Ag2SnSSe2 (0 1 0) surface (space group Cmc2_1), film thickness 10.9 Å | r2SCAN+rVV10 | surface energy: 0.4 J/m²
PtCu8 (0 0 1) surface (space group I4/mmm), film thickness 7.3 Å | r2SCAN | computed band gap: 0.0 eV
ZnSb2 (space group P21/c), (100) surface, 9.8 Å film | HSEsol+SOC | electron affinity: 3.6 eV
Sc4IrNiCu2 (space group R-3m) | r2SCAN+SOC | density of states within about 0.4 eV of the Fermi level: 0.623 states/eV per atom
Hf2TaGe2 (space group P4/mbm), (100) surface, 10.3 Å film | SevenNet-0 (machine-learned potential) | surface energy: 2.2 J/m²
Ca2ZnNSb (space group P2_1/m) | HSE06 | computed band gap: 0.9 eV
SiO2 (space group P6_322), Mg_Si center, 1-in-12 replacement | PBEsol | net spin moment of the cell: 2 μB | largest spin moment on one atom: 0.302 μB
Ti6Al2PN (space group C2/m) | r2SCAN+D3(BJ) | density of states within about 0.4 eV of the Fermi level: 0.618 states/eV per atom
tetragonal Ag2CdI4 (space group I-42m), neutral V_Ag center, 35-atom cell, chemical potentials of the pure elements | r2SCAN+SOC (remark: doubtful: it includes the strain energy of another functional's geometry) | formation energy: 0.9 eV
NbPtGe (space group P-6m2) | HISS | density of states within about 0.4 eV of the Fermi level: 0.480 states/eV per atom
W5Mo3 (10-10) surface (space group R32), film thickness 8.2 Å | EAM (force field) | surface energy: 2.5 J/m²
Au8AgIn2 (0 0 1) surface (space group Immm), film thickness 17.7 Å | WC (remark: doubtful: it includes the strain energy of another functional's geometry) | surface energy: 1.3 J/m²